Compound	System	Theory	Remark	pre-reaction co-adsorption energy of both molecules, negative for binding [eV]	E(separated products) − E(separated reactants) [eV]	Reaction energy ΔE, separated reactants → separated products, at the most favorable site found [eV]	E(adsorbed products) − E(separated reactants), before desorption [eV]	Energy change on desorption of both gaseous reaction products [eV]
α-cristobalite SiO$_{2}$(101) terminated by 4.9 non-geminal single silanol groups per nm²	reaction O-Sn(NMe2)3* + H2O + H2O → O-Sn(NMe2)2(OH)* + HNMe2 + H2O (co-reactant's ligand exchange; following O-H* + Sn(NMe2)4 → O-Sn(NMe2)3* + HNMe2; the grafted Sn is bonded to one O of the surface), 1.63 nm² surface cell	r2SCAN+rVV10	not checked against measurements	-1.25	-0.23	-0.32	-1.73	1.49